the gas-phase dissociation MoO2Cl(NEtMe)⁺ → MoOCl(NEtMe) + O⁺
functional: ωB97M-V//ωB97X-D3(BJ)
remark: not checked against measurements; a ground state's spin is unsure; the ion is at best metastable
E_diss at 0 K: 11.13 eV

amorphous InGaZnO4 generated with a cooling rate of 3 K/ps, Zn atom (bonded to 4 O; 3.31 Å from the defect) at an O vacancy (charge 0; the missing O was bonded to 1 In, 1 Ga and 2 Zn; nearest metals Zn at 1.4 Å, Zn at 1.7 Å, In at 2.3 Å, Ga at 2.7 Å and Ga at 3.1 Å)
functional: DFT-r2SCAN
remark: not checked against measurements; a learned potential made the glass; includes a lasting rearrangement of the glass; with the core hole its sign may differ
ΔE_B(Zn 1s, initial state) with respect to the pristine-film Zn average: 0.40 eV
initial-state ΔBE(Zn 1s) vs. the same atom without the defect: 0.20 eV

unsupported w-AlN(10-10) film (P6_3mc, 6 cation layers), 2×1 cell, with 2 H2O taken up on each face per 31 Å² cell
functional: PBEsol on r2SCAN+rVV10 geometries
remark: not checked against measurements
excess energy over bulk wurtzite (space group P63mc) and isolated H2O at 0 K: -138.9 meV per cation

Ir_3 on Si(111):CH3, one CH3 per outermost Si atom, lowest form found, unreacted with the surface
functional: DFT-PBEsol
remark: the same calculation in r2SCAN+rVV10 missed its lab check; may include a change of the surface itself; an atom lies within the surface; includes the cost of raising sunken adatoms to the surface; rests on an intact structure that is metastable against reacting with the surface
energy per atom to break the cluster up completely into isolated adatoms on the surface: -0.94 eV
energy cost of splitting off one atom as an isolated adatom: 0.69 eV

gaseous CBr3I, name: tribromoiodomethane
functional: binary-encounter-Bethe (BEB) theory on Hartree-Fock orbitals with an ωB97M-V threshold
remark: not checked against measurements
peak total electron-impact ionisation cross-section: 18.4 Å²
electron energy at the ionization cross section maximum: 61 eV

Mn-decorated Σ3 (111)[1-10] STGB of BCC Mo, substituting for Mo, 5.82 solute atoms per nm²
functional: DFT (LDA)
remark: the functionals differ on the solute's moment
magnetic moment at the Mn solute site: 0.00 Bohr magnetons

amorphous Ru70Ta30, without spin
functional: DFT-r2SCAN
remark: a learned potential made the glass
average Bader charge on Ru atoms: -0.55 e
average Bader charge on Ta atoms: 1.28 e

a-In–Ga–Zn–O with cation ratio In:Ga:Zn = 1:1:2, H atom (neighbours In at 1.73 Å (which has 4 O), Zn at 2.00 Å (4 O); nearest O at 2.34 and 2.64 Å) at an O vacancy holding two H (charge 0; as two H on metals; the missing O was bonded to 3 In and 1 Zn; nearest metals In at 2.1 Å, Zn at 2.3 Å, In at 2.5 Å, In at 2.6 Å and Zn at 3.4 Å)
functional: LAK on r2SCAN geometries
remark: such values missed their lab check, which had only other elements; a learned potential made the glass; includes a lasting rearrangement of the glass
²H C_Q: 0.059 MHz
EFG asymmetry parameter η: 0.26

CdTe in F-43m, in tension along [111], other stresses relaxed
functional: DFT-r2SCAN
transverse strain along [1-10] at 1% tensile strain: -0.3 %
transverse strain along [1-10] at 2.5% tensile strain: -0.7 %
transverse strain along [1-10] at 5% tensile strain: -1.3 %
transverse strain along [1-10] at 7.5% tensile strain: -1.9 %
transverse strain along [1-10] at 10% tensile strain: -2.4 %
transverse strain along [1-10] at 12.5% tensile strain: -2.8 %

two-atom system of uncharged S and Zn in free space, lowest electronic state found, relative to the separate atoms
functional: scalar-relativistic Hartree-Fock
remark: not checked against measurements
E_int at R = 1.1 Å: 43.19 eV
E_int at R = 1.2 Å: 28.47 eV
E_int at R = 1.3 Å: 18.55 eV
E_int at R = 1.4 Å: 11.81 eV
E_int at R = 1.5 Å: 7.263 eV
E_int at R = 1.6 Å: 4.258 eV

the reaction Al(Me-amd)(C2H5)2* → Al(Me-amd)(C2H5)* + C2H5* on Al-terminated θ-CuAl2(001), Me-amd: N,N'-dimethylacetamidinate
functional: rev-vdW-DF2
remark: the saddle has no imaginary mode on a rigid slab
aluminum-carbon distance in the activated complex (bond being broken): 2.19 Å
Bader charge on the adsorbate in the transition state (net): -1.73 e
E_ZPE(TS) − E_ZPE(IS): 0.02 eV

3C-SiC, C-site Al (Al_C), charge +3, 2 unpaired electrons, Al relaxed off the site, like an interstitial beside a vacancy, no free-carrier scattering, 1e20 defects/cm³
functional: HSE06 (partly with r2SCAN force constants) + T-matrix and Boltzmann transport
remark: the same calculation in r2SCAN missed its lab check on dopants that give free carriers; leaves out scattering by the defect's spin or reorientation; may not be converged in the phonon mesh; from a small supercell, whose images affect the defect strongly
lattice thermal conductivity κ_L at 300 K in the mass-only approximation for defect scattering: 458 W/mK

InSb-I, In-site Ti (Ti_In)
functional: r2SCAN+rVV10 with HSE06 band edges
remark: an unsure finite-size correction; spin-orbit coupling matters here, and is left out; less sure for a partly filled d or f shell; this method missed its lab check
donor level (+1/0) above E_v: 0.27 eV
donor level (+1/0) below E_c: 0.09 eV

gas-phase oxidative addition Ir(EtCp) + CH4 → IrH(EtCp)(CH3)
functional: PBE0-D3(BJ) on a saddle from the learned potential OrbMol-v2
remark: not checked against measurements; DFT didn't confirm this saddle; strong spin-orbit coupling is left out
transition-state electronic energy relative to the separated reactants (triplet path, step 1 of 2): 2.7 kJ/mol

free-standing Hf0.5Zr0.5O2 slab (parent phase: tetragonal P42/nmc, orientation: (112), cation layers: 8), indexed on a 3.6 × 3.6 × 5.2 Å cell, Hf and Zr in alternate planes, at +1.5% biaxial strain, bare
functional: r2SCAN+rVV10
remark: not checked against measurements; it may have no barrier to the lower form; only metastable
average bond length d_avg in cation layer 1 from the surface (mean of both sides of the slab): 2.038 Å
average bond length d_avg in cation layer 2 from the surface (mean of both sides of the slab): 2.107 Å
average bond length d_avg in cation layer 3 from the surface (mean of both sides of the slab): 2.162 Å
average bond length d_avg in cation layer 4 from the surface (mean of both sides of the slab): 2.125 Å

adlayer of CO on the Si-terminated (110) surface of Mo3Si, 1.35 nm² cell
functional: rev-vdW-DF2
remark: not checked against measurements; lies above a mixture of thinner and denser layers in rev-vdW-DF2
mean adsorption energy per adsorbate at 6.7 per nm² (negative values mean binding): -1.53 eV
mean adsorption energy per adsorbate at 7.4 per nm² (negative values mean binding): -1.41 eV
mean adsorption energy per adsorbate at 8.9 per nm² (negative values mean binding): -1.27 eV